Q: What does r2SCAN+rVV10 give for La₃SiTe₂ in Immm?
A: The real permittivity ε′ at 633 nm is 6.4 and the imaginary part of the dielectric function at 633 nm is 6.8.

Task: estimate the r2SCAN+rVV10 result for Rb₃S₃Sc in C2/m.
Answer: ⟨V_Bader⟩(Rb) 30.0 Å^3, ⟨V_Bader⟩(Sc) 11.7 Å^3 and ⟨V_Bader⟩(S) 42.4 Å^3

Q: What does r2SCAN give for C₄PTi₆ in Cmcm?
A: The average Bader charge of Ti is 1.58 e, the average Bader charge of C is -1.94 e and the average Bader charge of P is -1.73 e.

Task: estimate the r2SCAN result for Ga₃RuSn₂Y₃ in P6̄2m.
Answer: R at λ = 450 nm 55 %, R at λ = 550 nm 49 %, R at λ = 633 nm 46 % and R at λ = 650 nm 46 %

Q: What does r2SCAN give for Sc₂Zn₂Zr in Cmcm?
A: The mean atomic volume is 19 A^3/atom.

Task: estimate the r2SCAN+rVV10 shifted to the HSE06 gap result for Rb₃Te₈ThTm₃ in R3̄m (remark: 4f levels left out).
Answer: calculated E_onset − E_g 0.68 eV, photon energy at which the direct absorption coefficient reaches 10 μm⁻¹ 2.78 eV, α_dir(589 nm) 0.14 per μm and ideal solar cell efficiency η (thickness L = 0.5 μm, direct absorption) 11.4 %

Task: estimate the r2SCAN + spin-orbit coupling result for CrLi₅O₄ in P2/m.
Answer: magnetocrystalline anisotropy energy per unit volume 0.060 MJ/m³ and magnetic anisotropy energy (MAE) 0.030 meV per magnetic atom

Task: estimate the r2SCAN result for Mn₅Ta₄Zr in P4/mmm.
Answer: absorption cross section per unit volume of a small sphere in water from 400 to 700 nm 7.0 μm²/μm³ and absorption cross section per unit volume of a small sphere in water from 700 to 1350 nm 2.8 μm²/μm³

Q: What does r2SCAN give for Ru₄Sc₃Zr in R3̄m?
A: The intraband plasma frequency is 6.17 eV, the root mean square (RMS) electron velocity on the Fermi surface is 6.58 ×10⁵ m/s, the product of electrical resistivity ρ and carrier mean free path λ is 9.13 ×10⁻¹⁶ Ω m², the lowest free-carrier plasma energy is 6.15 eV, the maximum Drude plasma frequency is 6.18 eV and the ρλ product along the best axis is 9.12 ×10⁻¹⁶ Ω m².

Q: What does r2SCAN give for B₇Cl₇Pr₈ in P1̄?
A: The imaginary part of the interband dielectric function at 3 eV is 7.1 and the imaginary part of the interband dielectric function at 5 eV is 4.0.

Task: estimate the r2SCAN result for BaGaRhZn in R3m.
Answer: Zn-site V_zz 9.44 ×10²¹ V/m², η_Q(Zn) 0.00, modulus of the zinc nuclear quadrupole coupling e²Qq/h 27.9 MHz, highest NQR transition frequency for Zn 8.36 MHz, Ga-site V_zz 13.3 ×10²¹ V/m² and η_Q(Ga) 0.00

Task: estimate the r2SCAN result for CaPtSi₂ in Cmcm.
Answer: shortest Pt–Si bond length 2.40 angstrom and shortest Ca–Si bond length 3.15 angstrom

Task: estimate the r2SCAN+rVV10 result for KInCl3 in P-3.
Answer: formation energy per atom -1.8 eV/atom

Task: estimate the r2SCAN result for P₂SrZn in Pnma.
Answer: formation energy per atom -0.8 eV/atom

Task: estimate the r2SCAN result for AuCu₄Y₅ in P4/mmm.
Answer: real permittivity ε′ at 633 nm -3.5 and imaginary part of the dielectric function at 633 nm 5.4

Task: estimate the r2SCAN result for Y2CrIr3 in R-3m.
Answer: mean atomic volume 18 A^3/atom